Computed values

When the (11-20) surface of Ga2Al3As5 [R3m] (8.1 Å film) is calculated with rSCAN, the electron affinity is 4.14 eV.
We ran DFT-PBEsol on P replacing C (site 1 of 4) in ordered Ge0.5Si2Sn0.5C2 [No. 156] (1 in 12) (remark: doubtful: it includes the strain energy of another functional's geometry) and found that its substitutional energy is 0.59 eV.
We ran rev-vdW-DF2 on a 2D sheet of Janus PtSSe (3 layers) (remark: doubtful) and found that its WF is 5.79 eV.
When CoPdNi [No. 107] is calculated with DFT-PBEsol, the second-order elastic constant C12 is 102.1 GPa, the second-order elastic constant C13 is 177.5 GPa, the second-order elastic constant C33 is 285.8 GPa, the second-order elastic constant C44 is 131.5 GPa, the largest on-site spin moment is 1.819 μ_B and the Poisson's ratio (Voigt–Reuss–Hill average) is 0.304.
We ran DFT-PBEsol on neutral N at an interstitial site in W2B (ditungsten boride) [No. 140] (24-atom cell) and found that its largest host-atom relaxation distance is 0.298 Å.
We ran DFT (LDA) on As replacing Ge (site 1 of 4) in ordered W0.6Mo0.4Ge0.8Si1.2 [No. 107] (25% As) and found that its D(E) averaged from about 0.4 eV below to about 0.4 eV above EF is 0.265 states/eV per atom.
We ran PET-OMat-S+D3(BJ) (machine-learned potential) on the (11-20) NaCaLaI6 surface [No. 149] (15.9 Å film) and found that its surface formation energy is 0.30 J m-2.
We ran DFT (LDA) on a neutral Zn monovacancy (site 1 of 3) in ordered Mg0.375Zn0.625O [No. 38] (32-atom cell, from the pure elements) and found that its defect formation energy is 6.13 eV.
When the (100) surface of LaPd2Al2 [P4/nmm] (8.8 Å film) is calculated with DFT-PBE, the WF is 3.76 eV.
We ran WC on the (11-20) surface of La2YLuO6 [P3m1] (3.8 Å film) (remark: doubtful: it includes the strain energy of another functional's geometry) and found that its surface formation energy is 1.12 J m-2.
When ordered Mg0.5Zn0.5Bi2O6 [No. 6] is calculated with DFT-PBEsol, the arithmetic mean of the Voigt and Reuss shear moduli is 48.89 GPa, the Young's modulus (Voigt–Reuss–Hill average) is 124.5 GPa, the maximum zone-centre vibrational frequency of the computational cell is 632.5 cm⁻¹, the mixing energy relative to MgBi2O6 and ZnBi2O6 in the Pmn21 structure is 0.116 meV atom⁻¹, the Poisson's ratio (Voigt–Reuss–Hill average) is 0.273 and the vL (polycrystal) is 4.501 km s⁻¹.
When a neutral Ta monovacancy in TaSiC2 [No. 160] (28-atom cell, from the pure elements) is calculated with PET-MAD-S 1.6 (machine-learned potential), the defect formation energy is 3.84 eV.
We ran DFT-PBEsol on a neutral F monovacancy in ordered Rb1.5K0.5HF [No. 139] (32-atom cell) and found that its net spin magnetisation per cell is 1 μ_B and its largest on-site spin moment is 0.016 μ_B.
When Ga4Al4N4AsP3 [No. 160] is calculated with DFT-PBE, the ρ is 3.909 g/cm³, the mean nearest-neighbor separation is 2.056 Å, the a is 7.136 Å, the c-axis length is 17.65 Å, the average distance from P to its 4 nearest neighbors is 2.308 Å and the average distance from As to its 4 nearest neighbors is 2.358 Å.
When a neutral S-on-Zr antisite defect in a sheet of ZrS2 (zirconium disulfide) (under -0.75% of biaxial strain in its plane, 36-atom cell, S-rich) is calculated with DFT (r2SCAN) (remark: doubtful: it includes the strain energy of another functional's geometry), the defect formation energy is 1.67 eV.
When ordered LiTa0.5Nb0.5O3 [No. 5] is calculated with DFT-PBE, the a is 5.098 Å, the length of lattice vector b is 9.723 Å, the c-axis length is 5.146 Å, the ρ is 5.082 g/cm³, the mean nearest-neighbor separation is 1.984 Å and the lattice parameter β (conventional cell) is 100.5 °.